Relaxed structures from a DFT study of P substituting for Ti at the coincidence interface of C54 TiSi2(001) with N-terminated TiN(111)

They can include metastable forms and reference structures, such as a clean host or a free molecule. Learned potentials proposed many of the starting structures, and made any amorphous part.

A periodic cell (N76Si80Ti97), relaxed in r2SCAN with the first 59 atoms held:
253
Lattice="11.873 4.1324 0 2.3153 12.3972 0 0.3063 0.0938 21.0042" pbc="T T T"
Ti 1.578 0.713 17.341
Ti 7.681 5.336 17.333
Ti 9.275 7.725 17.336
Ti 6.421 7.929 17.324
Ti 3.5 8.15 17.324
Ti 5.175 10.5 17.3
Ti 6.746 12.921 17.267
Ti 6.043 2.951 17.36
Ti 3.167 3.127 17.389
Ti 10.599 5.1 17.385
Ti 4.798 5.538 17.368
Ti 1.856 5.755 17.435
Ti 12.162 7.48 17.368
Ti 10.864 10.109 17.398
Ti 7.993 10.312 17.367
Ti 2.295 10.737 17.427
Ti 12.488 12.507 17.434
Ti 9.603 12.75 17.401
Ti 11.27 15.127 17.386
N 4.554 2.164 18.408
N 10.671 6.753 18.432
N 7.794 7.007 18.414
N 2.052 7.411 18.446
N 1.678 2.338 18.463
N 6.182 4.607 18.523
N 6.521 9.55 18.486
N 5.36 12.186 18.52
N 9.073 4.479 18.644
N 9.327 9.389 18.632
N 3.772 9.729 18.599
N 10.901 11.841 18.568
N 8.017 12.063 18.587
N 9.78 14.42 18.577
N 14.333 16.489 18.624
N 12.162 9.112 18.674
N 12.675 14.261 18.685
N 3.288 4.793 19.037
N 4.884 7.175 19.005
Ti 4.228 11.303 19.947
Si 6.691 12.444 19.869
Si 4.202 8.616 19.964
Ti 9.151 11.1 19.983
Si 9.044 5.598 20.117
Ti 6.818 7.095 20.14
Ti 11.35 15.359 20.13
Si 1.913 1.937 20.195
Ti 4.386 2.995 20.168
Si 6.701 4.378 20.225
Si 4.327 5.831 20.167
Ti 11.506 7.205 20.189
Si 9.211 8.439 20.199
Si 6.61 9.917 20.213
Si 9.079 14.273 20.209
Si 11.72 4.642 20.271
Ti 1.909 7.104 20.342
Si 11.635 9.757 20.302
Si 11.436 12.152 20.262
Si 13.279 13.705 20.264
Si 2.072 4.324 20.4
Ti 2.787 9.036 1.199
Ti 7.582 9.032 1.239
Si 7.557 11.793 1.186
Ti 5.238 13.236 1.166
Ti 9.976 4.924 1.284
Ti 5.226 4.968 1.313
Si 5.188 7.678 1.308
Si 9.972 10.414 1.341
Si 5.195 10.541 1.256
Si 2.753 11.753 1.265
Ti 9.935 13.178 1.273
Si 12.337 14.654 1.338
Si 5.271 2.242 1.395
Si 0.556 2.251 1.414
Si 7.548 3.528 1.374
Si 2.882 3.578 1.403
Si 2.92 6.298 1.373
Si 7.68 6.332 1.366
Si 9.938 7.625 1.384
Ti 12.391 9.062 1.468
Si 12.278 11.734 1.508
Si 7.678 10.463 3.313
Si 5.149 11.844 3.33
Ti 0.495 0.776 3.432
Si 2.897 2.179 3.431
Si 2.822 7.67 3.446
Ti 5.239 9.089 3.39
Si 2.882 10.451 3.406
Ti 7.578 13.165 3.417
Si 5.192 3.528 3.519
Si 9.918 3.539 3.486
Ti 2.876 4.936 3.549
Ti 7.605 4.93 3.517
Si 10.03 6.316 3.479
Si 5.283 6.363 3.494
Si 7.606 7.646 3.455
Ti 10.02 9.041 3.49
Si 9.968 11.768 3.488
Ti 12.317 13.221 3.49
Si 9.96 14.598 3.501
Si 12.329 7.635 3.568
Si 12.414 10.471 3.587
Ti 6.422 11.116 5.377
Si 4.01 1.488 5.52
Si 6.469 8.389 5.53
Si 1.819 8.562 5.521
Si 4.022 9.758 5.52
Si 8.773 9.785 5.525
Si 4.079 12.498 5.496
Si 8.816 4.225 5.64
Si 11.137 5.441 5.559
Si 8.781 12.548 5.608
Ti 13.527 15.24 5.604
Ti 1.66 2.778 5.689
Ti 6.384 2.867 5.749
Si 1.578 5.43 5.663
Si 6.344 5.54 5.664
Ti 8.839 6.967 5.661
Ti 4.032 7.051 5.673
Si 11.202 8.467 5.668
Ti 11.187 11.073 5.743
Si 11.108 13.84 5.661
Si 4.051 4.203 5.756
Si 1.76 7.199 7.446
Si 6.415 12.374 7.429
Si 11.149 6.832 7.498
Si 6.366 9.842 7.54
Si 8.418 8.537 7.579
Ti 4.038 11.199 7.632
Si 11.238 4.12 7.744
Ti 6.388 7.027 7.717
Ti 8.707 11.055 7.74
Si 8.818 5.534 7.847
Si 3.78 5.761 7.825
Si 10.984 12.582 7.799
Si 8.711 13.732 7.84
Si 13.447 13.984 7.847
Ti 11.152 15.229 7.806
Si 1.748 3.984 7.914
Si 6.719 4.455 7.941
Si 4.366 8.596 7.873
Si 4.782 3.178 8.039
Si 2.296 1.473 8.072
Si 11.477 10.233 8.314
Si 9.666 9.216 9.502
Si 8.134 7.022 9.563
Si 3.265 9.751 9.56
Ti 1.878 5.802 9.844
Ti 6.704 13.098 9.806
Ti 10.467 5.118 9.947
Si 5.773 8.14 9.866
Si 7.551 10.63 9.883
Si 3.808 12.275 9.887
Ti 12.563 12.55 9.906
Ti 3.105 3.122 10.01
Ti 5.028 5.445 10.029
Ti 12.067 7.6 9.973
Ti 9.687 12.774 10.016
Si 11.235 15.145 10.29
N 6.549 9.496 10.82
N 12 4.202 11.021
N 3.344 4.852 11.043
N 4.506 2.207 11.15
N 10.679 6.746 11.128
N 4.994 7.204 11.123
N 2.004 7.426 11.098
N 12.312 9.167 11.146
N 8.081 11.948 11.061
N 5.161 12.251 11.068
N 1.623 2.506 11.165
N 9.098 4.297 11.197
N 9.381 9.4 11.223
N 11.016 11.845 11.167
N 12.537 14.205 11.191
N 9.841 14.415 11.193
N 6.203 4.604 11.258
N 7.844 6.984 11.257
N 3.618 9.799 11.257
Ti 9.249 6.031 12.344
Ti 3.365 6.508 12.268
Ti 10.814 8.422 12.343
Ti 2.104 9.057 12.336
Ti 12.331 10.826 12.304
Ti 9.535 11.071 12.349
Ti 6.57 11.32 12.344
Ti 8.193 13.69 12.279
Ti 2.986 1.51 12.356
Ti 7.497 3.686 12.397
Ti 4.665 3.86 12.351
Ti 1.851 4.154 12.383
Ti 12.109 5.862 12.361
Ti 6.343 6.248 12.431
Ti 7.929 8.651 12.385
Ti 4.984 8.859 12.396
Ti 3.735 11.484 12.407
Ti 12.824 15.798 12.432
Ti 11.128 13.433 12.506
N 1.55 0.76 13.647
N 6.049 2.929 13.619
N 3.164 3.165 13.637
N 10.587 5.1 13.622
N 7.702 5.313 13.639
N 4.776 5.546 13.612
N 1.903 5.787 13.622
N 12.18 7.524 13.621
N 9.297 7.714 13.614
N 6.402 7.937 13.607
N 3.51 8.139 13.603
N 10.887 10.112 13.63
N 8.002 10.334 13.575
N 5.134 10.536 13.595
N 2.268 10.726 13.647
N 12.515 12.479 13.65
N 9.604 12.726 13.629
N 6.731 12.946 13.583
N 11.28 15.112 13.667
Ti 4.557 2.22 14.836
Ti 7.766 6.977 14.845
Ti 6.508 9.585 14.846
Ti 8.136 11.97 14.827
Ti 5.24 12.197 14.832
Ti 1.661 2.44 14.883
Ti 11.935 4.16 14.904
Ti 9.061 4.371 14.872
Ti 6.167 4.593 14.919
Ti 3.3 4.831 14.904
Ti 10.658 6.767 14.878
Ti 4.912 7.203 14.854
Ti 2.026 7.406 14.903
Ti 12.283 9.17 14.892
Ti 9.39 9.399 14.863
Ti 3.638 9.828 14.862
Ti 11.016 11.774 14.935
Ti 12.657 14.16 14.91
Ti 9.769 14.389 14.886
N 6.639 11.254 16.049
N 3.056 1.491 16.076
N 7.568 3.649 16.123
N 4.661 3.877 16.128
N 1.793 4.103 16.136
N 12.061 5.821 16.116
N 9.184 6.044 16.123
N 6.268 6.252 16.115
N 3.399 6.47 16.147
N 10.781 8.46 16.109
N 7.888 8.656 16.082
N 5.019 8.848 16.079
N 9.496 11.061 16.146
N 3.766 11.462 16.125
N 8.255 13.671 16.08
N 2.138 9.078 16.152
N 12.395 10.83 16.168
N 11.131 13.452 16.154
N 12.772 15.822 16.152

A periodic cell (N76PSi80Ti96), relaxed in r2SCAN with the first 59 atoms held:
253
Lattice="11.873 4.1324 0 2.3153 12.3972 0 0.3063 0.0938 21.0042" pbc="T T T"
Ti 1.578 0.713 17.341
Ti 7.681 5.336 17.333
Ti 9.275 7.725 17.336
Ti 6.421 7.929 17.324
Ti 3.5 8.15 17.324
Ti 5.175 10.5 17.3
Ti 6.746 12.921 17.267
Ti 6.043 2.951 17.36
Ti 3.167 3.127 17.389
Ti 10.599 5.1 17.385
Ti 4.798 5.538 17.368
Ti 1.856 5.755 17.435
Ti 12.162 7.48 17.368
Ti 10.864 10.109 17.398
Ti 7.993 10.312 17.367
Ti 2.295 10.737 17.427
Ti 12.488 12.507 17.434
Ti 9.603 12.75 17.401
Ti 11.27 15.127 17.386
N 4.554 2.164 18.408
N 10.671 6.753 18.432
N 7.794 7.007 18.414
N 2.052 7.411 18.446
N 1.678 2.338 18.463
N 6.182 4.607 18.523
N 6.521 9.55 18.486
N 5.36 12.186 18.52
N 9.073 4.479 18.644
N 9.327 9.389 18.632
N 3.772 9.729 18.599
N 10.901 11.841 18.568
N 8.017 12.063 18.587
N 9.78 14.42 18.577
N 14.333 16.489 18.624
N 12.162 9.112 18.674
N 12.675 14.261 18.685
N 3.288 4.793 19.037
N 4.884 7.175 19.005
Ti 4.228 11.303 19.947
Si 6.691 12.444 19.869
Si 4.202 8.616 19.964
Ti 9.151 11.1 19.983
Si 9.044 5.598 20.117
Ti 6.818 7.095 20.14
Ti 11.35 15.359 20.13
Si 1.913 1.937 20.195
Ti 4.386 2.995 20.168
Si 6.701 4.378 20.225
Si 4.327 5.831 20.167
Ti 11.506 7.205 20.189
Si 9.211 8.439 20.199
Si 6.61 9.917 20.213
Si 9.079 14.273 20.209
Si 11.72 4.642 20.271
Ti 1.909 7.104 20.342
Si 11.635 9.757 20.302
Si 11.436 12.152 20.262
Si 13.279 13.705 20.264
Si 2.072 4.324 20.4
Ti 2.798 9.064 1.201
Si 7.568 11.818 1.212
Ti 5.256 13.258 1.178
Ti 9.989 4.949 1.281
Ti 5.238 4.987 1.32
Si 5.199 7.713 1.304
Ti 7.595 9.06 1.25
Si 9.98 10.432 1.346
Si 5.22 10.574 1.268
Si 2.768 11.781 1.276
Ti 9.947 13.197 1.271
Si 12.351 14.677 1.332
Si 0.568 2.262 1.422
Si 5.287 2.265 1.409
Si 7.562 3.541 1.381
Si 2.893 3.593 1.405
Si 2.932 6.328 1.37
Si 7.692 6.357 1.369
Si 9.948 7.649 1.389
Ti 12.4 9.081 1.472
Si 12.287 11.753 1.504
Si 7.684 10.497 3.35
Ti 5.243 9.122 3.399
Si 2.896 10.485 3.414
Si 5.171 11.866 3.364
Ti 0.518 0.804 3.466
Si 2.932 2.215 3.451
Si 5.21 3.563 3.547
Si 9.948 3.559 3.461
Ti 7.624 4.945 3.523
Ti 2.873 4.969 3.534
Si 10.028 6.335 3.485
Si 5.271 6.403 3.467
Si 2.814 7.709 3.452
Si 7.622 7.675 3.463
Ti 10.036 9.061 3.5
Si 10.001 11.803 3.497
Ti 7.612 13.201 3.453
Ti 12.331 13.248 3.482
Si 9.995 14.619 3.506
Si 12.341 7.659 3.576
Si 12.421 10.502 3.586
Si 6.483 8.46 5.524
Si 1.832 8.64 5.542
Si 4.043 9.815 5.543
Si 8.794 9.795 5.536
Ti 6.448 11.182 5.458
Si 6.317 13.776 5.535
Si 8.9 4.165 5.616
Si 11.135 5.507 5.578
Si 6.375 5.681 5.62
Ti 4.054 7.118 5.649
Si 4.103 12.56 5.558
Si 8.872 12.576 5.62
Ti 13.575 15.312 5.621
Ti 1.731 2.861 5.683
Si 4.083 4.417 5.702
Si 1.611 5.515 5.672
Ti 8.823 6.943 5.696
Si 11.257 8.518 5.666
Si 11.196 13.967 5.681
Ti 6.429 2.899 5.792
Ti 11.218 11.131 5.762
Si 1.63 7.28 7.434
Si 11.005 6.932 7.498
Si 6.388 9.85 7.549
Si 4.211 2.646 7.602
Si 8.475 8.533 7.621
Si 11.324 4.277 7.73
Ti 6.376 7.121 7.706
Ti 8.784 11.04 7.718
Ti 4.057 11.221 7.667
Si 5.962 4.617 7.835
Si 3.677 5.954 7.835
Si 6.407 12.315 7.772
Si 11.039 12.753 7.818
Si 1.826 4.06 7.896
Si 8.652 5.508 7.879
Si 4.339 8.638 7.874
Si 8.627 13.636 7.881
Si 13.239 14.182 7.927
Si 1.95 1.426 8.039
P 7.814 3.331 8.09
Si 11.425 10.367 8.358
Si 9.682 9.247 9.523
Si 8.053 7.022 9.554
Si 3.204 9.765 9.557
Ti 1.875 5.812 9.837
Si 7.428 10.831 9.831
Ti 12.086 7.621 9.925
Si 5.76 8.218 9.869
Ti 12.565 12.558 9.9
Ti 6.003 2.928 9.952
Ti 3.119 3.061 9.979
Ti 10.515 5.141 9.976
Ti 4.902 5.568 10.02
Si 3.913 12.265 9.956
Ti 9.666 12.562 10.007
Si 11.334 15.023 10.145
N 6.547 9.563 10.791
N 9.126 4.225 11.049
N 12.027 4.202 11.02
N 3.312 4.835 11.035
N 9.83 14.385 11.032
N 4.546 2.205 11.105
N 6.19 4.574 11.142
N 10.698 6.744 11.115
N 4.987 7.259 11.132
N 1.991 7.422 11.114
N 12.318 9.158 11.149
N 8.078 11.904 11.106
N 1.652 2.491 11.167
N 7.837 6.971 11.246
N 9.394 9.374 11.233
N 11.019 11.809 11.197
N 5.142 12.202 11.194
N 12.541 14.176 11.219
N 3.596 9.796 11.257
Ti 3.065 1.501 12.31
Ti 7.542 3.671 12.333
Ti 9.239 6.023 12.344
Ti 3.354 6.509 12.284
Ti 10.821 8.4 12.332
Ti 2.085 9.042 12.341
Ti 12.332 10.807 12.318
Ti 6.563 11.315 12.337
Ti 8.192 13.658 12.301
Ti 4.655 3.908 12.392
Ti 1.856 4.14 12.374
Ti 12.129 5.857 12.355
Ti 6.329 6.208 12.385
Ti 7.923 8.644 12.363
Ti 4.966 8.869 12.404
Ti 9.534 11.02 12.389
Ti 3.707 11.468 12.439
Ti 12.806 15.794 12.422
Ti 11.091 13.423 12.477
N 1.56 0.762 13.639
N 6.056 2.925 13.594
N 3.17 3.153 13.629
N 10.59 5.093 13.605
N 7.702 5.298 13.612
N 4.78 5.551 13.614
N 1.905 5.778 13.628
N 12.189 7.515 13.618
N 9.294 7.699 13.597
N 6.402 7.922 13.593
N 3.504 8.138 13.61
N 10.895 10.091 13.643
N 7.993 10.312 13.582
N 5.125 10.528 13.608
N 12.494 12.479 13.648
N 9.596 12.711 13.627
N 6.734 12.939 13.59
N 11.263 15.111 13.643
N 2.245 10.718 13.658
Ti 4.555 2.219 14.839
Ti 7.769 6.969 14.835
Ti 4.915 7.186 14.848
Ti 8.138 11.964 14.827
Ti 5.236 12.19 14.831
Ti 1.669 2.436 14.878
Ti 11.914 4.155 14.91
Ti 9.067 4.367 14.867
Ti 6.18 4.583 14.896
Ti 3.305 4.824 14.9
Ti 10.662 6.752 14.866
Ti 2.025 7.404 14.914
Ti 12.279 9.166 14.888
Ti 9.392 9.383 14.857
Ti 6.513 9.585 14.851
Ti 3.627 9.822 14.87
Ti 11.009 11.776 14.931
Ti 12.646 14.163 14.907
Ti 9.76 14.387 14.875
N 6.639 11.25 16.05
N 3.058 1.49 16.078
N 7.571 3.646 16.12
N 4.668 3.877 16.121
N 1.795 4.1 16.135
N 12.064 5.82 16.114
N 9.182 6.04 16.116
N 6.272 6.245 16.11
N 3.398 6.469 16.147
N 10.782 8.452 16.109
N 7.888 8.646 16.078
N 5.019 8.844 16.074
N 9.495 11.053 16.143
N 3.764 11.463 16.124
N 8.256 13.669 16.076
N 2.129 9.076 16.153
N 12.391 10.83 16.165
N 11.124 13.451 16.154
N 12.766 15.82 16.154

A periodic cell (N76PSi80Ti96), relaxed in r2SCAN with the first 59 atoms held:
253
Lattice="11.873 4.1324 0 2.3153 12.3972 0 0.3063 0.0938 21.0042" pbc="T T T"
Ti 1.578 0.713 17.341
Ti 7.681 5.336 17.333
Ti 9.275 7.725 17.336
Ti 6.421 7.929 17.324
Ti 3.5 8.15 17.324
Ti 5.175 10.5 17.3
Ti 6.746 12.921 17.267
Ti 6.043 2.951 17.36
Ti 3.167 3.127 17.389
Ti 10.599 5.1 17.385
Ti 4.798 5.538 17.368
Ti 1.856 5.755 17.435
Ti 12.162 7.48 17.368
Ti 10.864 10.109 17.398
Ti 7.993 10.312 17.367
Ti 2.295 10.737 17.427
Ti 12.488 12.507 17.434
Ti 9.603 12.75 17.401
Ti 11.27 15.127 17.386
N 4.554 2.164 18.408
N 10.671 6.753 18.432
N 7.794 7.007 18.414
N 2.052 7.411 18.446
N 1.678 2.338 18.463
N 6.182 4.607 18.523
N 6.521 9.55 18.486
N 5.36 12.186 18.52
N 9.073 4.479 18.644
N 9.327 9.389 18.632
N 3.772 9.729 18.599
N 10.901 11.841 18.568
N 8.017 12.063 18.587
N 9.78 14.42 18.577
N 14.333 16.489 18.624
N 12.162 9.112 18.674
N 12.675 14.261 18.685
N 3.288 4.793 19.037
N 4.884 7.175 19.005
Ti 4.228 11.303 19.947
Si 6.691 12.444 19.869
Si 4.202 8.616 19.964
Ti 9.151 11.1 19.983
Si 9.044 5.598 20.117
Ti 6.818 7.095 20.14
Ti 11.35 15.359 20.13
Si 1.913 1.937 20.195
Ti 4.386 2.995 20.168
Si 6.701 4.378 20.225
Si 4.327 5.831 20.167
Ti 11.506 7.205 20.189
Si 9.211 8.439 20.199
Si 6.61 9.917 20.213
Si 9.079 14.273 20.209
Si 11.72 4.642 20.271
Ti 1.909 7.104 20.342
Si 11.635 9.757 20.302
Si 11.436 12.152 20.262
Si 13.279 13.705 20.264
Si 2.072 4.324 20.4
Ti 2.795 9.06 1.204
Ti 7.586 9.055 1.243
Si 7.56 11.815 1.194
Ti 5.249 13.248 1.186
Ti 9.981 4.944 1.288
Ti 5.23 4.99 1.304
Si 5.195 7.704 1.302
Si 9.97 10.422 1.315
Si 5.211 10.571 1.271
Si 2.764 11.781 1.28
Ti 9.945 13.202 1.26
Si 12.355 14.683 1.33
Si 0.56 2.256 1.421
Si 5.278 2.26 1.383
Si 2.885 3.585 1.404
Si 7.555 3.561 1.359
Si 2.926 6.32 1.364
Si 7.686 6.345 1.362
Si 9.937 7.63 1.38
Ti 12.394 9.082 1.466
Si 12.288 11.756 1.504
Si 7.65 10.496 3.339
Si 2.815 7.699 3.444
Si 7.595 7.657 3.448
Ti 5.234 9.107 3.395
Si 2.901 10.479 3.414
Si 5.178 11.849 3.38
Si 9.971 11.772 3.448
Ti 7.555 13.212 3.414
Ti 0.52 0.798 3.468
Si 2.914 2.204 3.466
Si 5.175 3.556 3.492
Si 9.93 3.569 3.489
Ti 2.845 4.968 3.521
Ti 7.598 4.95 3.518
Si 10.032 6.346 3.498
Si 5.26 6.382 3.477
Ti 10.018 9.062 3.459
Ti 12.318 13.257 3.475
Si 9.979 14.639 3.462
Si 12.314 7.66 3.556
Si 12.392 10.502 3.585
Si 8.657 9.547 5.428
Si 8.92 12.775 5.431
Si 6.423 8.382 5.529
Si 1.803 8.605 5.517
Si 4.039 9.795 5.532
Ti 6.483 11.198 5.513
Si 3.994 1.502 5.634
Si 8.84 4.273 5.639
Si 11.148 5.484 5.572
Si 6.324 5.589 5.643
Si 4.123 12.549 5.561
Ti 13.55 15.287 5.613
Ti 1.647 2.837 5.653
Ti 6.398 2.907 5.702
Si 4.038 4.273 5.659
Si 1.558 5.479 5.653
Ti 8.821 7.013 5.716
Ti 4.006 7.05 5.668
Si 11.194 8.501 5.675
Ti 11.165 11.126 5.741
Si 11.16 13.912 5.656
P 8.755 11.158 6.946
Si 1.846 7.213 7.429
Si 11.138 6.853 7.515
Si 6.305 9.727 7.573
Ti 6.29 7.036 7.73
Ti 4.043 11.213 7.669
Si 4.628 3.059 7.8
Si 11.277 4.17 7.752
Si 8.815 5.538 7.839
Si 3.792 5.646 7.789
Si 8.44 8.453 7.848
Si 4.243 8.592 7.848
Si 11.114 12.696 7.782
Si 8.835 13.9 7.846
Ti 11.157 15.305 7.828
Si 2.37 1.519 7.925
Si 1.671 3.983 7.899
Si 6.664 4.425 7.905
Si 13.465 14.013 7.851
Si 6.548 12.199 7.96
Si 11.518 10.393 8.368
Si 9.461 9.747 9.499
Si 7.901 6.817 9.581
Si 3.238 9.768 9.585
Ti 1.878 5.79 9.821
Si 7.37 10.84 9.803
Si 5.677 8.238 9.866
Si 3.881 12.296 9.934
Ti 12.583 12.549 9.916
Ti 6.116 2.926 10.03
Ti 3.205 3.089 9.964
Ti 10.469 5.11 9.957
Ti 5.003 5.543 9.988
Ti 12.174 7.49 10.022
Ti 9.671 12.638 9.965
Si 11.33 15.138 10.281
N 6.503 9.553 10.817
N 12.013 4.194 11.037
N 3.346 4.838 11.031
N 4.579 2.219 11.121
N 10.704 6.734 11.119
N 4.98 7.237 11.142
N 2.002 7.418 11.097
N 12.323 9.12 11.112
N 8.093 11.918 11.091
N 1.683 2.472 11.151
N 9.112 4.282 11.217
N 6.228 4.573 11.183
N 9.429 9.362 11.204
N 11.025 11.823 11.167
N 5.134 12.212 11.169
N 12.543 14.194 11.213
N 9.836 14.382 11.155
N 7.839 6.96 11.267
N 3.593 9.796 11.283
Ti 3.072 1.497 12.3
Ti 3.354 6.513 12.262
Ti 10.821 8.409 12.315
Ti 7.932 8.648 12.34
Ti 12.332 10.805 12.299
Ti 6.571 11.31 12.322
Ti 8.198 13.643 12.321
Ti 7.537 3.675 12.425
Ti 4.666 3.915 12.402
Ti 1.873 4.139 12.372
Ti 12.126 5.838 12.385
Ti 9.26 6.024 12.352
Ti 6.329 6.215 12.411
Ti 4.984 8.873 12.414
Ti 2.095 9.043 12.363
Ti 9.539 11.033 12.37
Ti 3.718 11.47 12.433
Ti 11.085 13.418 12.47
Ti 12.829 15.801 12.461
N 1.575 0.76 13.639
N 6.054 2.923 13.62
N 3.175 3.15 13.628
N 10.598 5.099 13.627
N 7.708 5.31 13.645
N 4.78 5.552 13.619
N 1.906 5.779 13.614
N 12.197 7.514 13.613
N 9.299 7.709 13.598
N 6.411 7.929 13.597
N 3.506 8.13 13.609
N 10.899 10.09 13.63
N 8.001 10.313 13.569
N 5.134 10.531 13.607
N 12.496 12.473 13.646
N 9.606 12.705 13.634
N 6.737 12.932 13.594
N 2.258 10.714 13.669
N 11.276 15.104 13.678
Ti 4.558 2.221 14.842
Ti 7.769 6.98 14.845
Ti 4.914 7.188 14.845
Ti 9.398 9.386 14.849
Ti 8.142 11.958 14.829
Ti 5.242 12.189 14.829
Ti 1.676 2.437 14.881
Ti 11.929 4.153 14.916
Ti 9.081 4.375 14.885
Ti 6.176 4.585 14.925
Ti 3.305 4.825 14.893
Ti 10.67 6.763 14.87
Ti 2.028 7.395 14.913
Ti 12.284 9.16 14.883
Ti 6.518 9.587 14.851
Ti 3.632 9.818 14.87
Ti 11.016 11.766 14.931
Ti 12.651 14.154 14.92
Ti 9.764 14.379 14.89
N 3.059 1.488 16.078
N 7.575 3.646 16.125
N 4.663 3.877 16.128
N 1.796 4.101 16.135
N 12.068 5.821 16.114
N 9.185 6.045 16.12
N 6.271 6.251 16.114
N 3.4 6.466 16.15
N 10.784 8.456 16.109
N 7.892 8.652 16.079
N 5.023 8.843 16.075
N 9.498 11.053 16.144
N 6.641 11.25 16.051
N 3.769 11.46 16.127
N 8.255 13.667 16.081
N 2.134 9.071 16.154
N 12.394 10.825 16.166
N 11.128 13.445 16.158
N 12.772 15.817 16.157
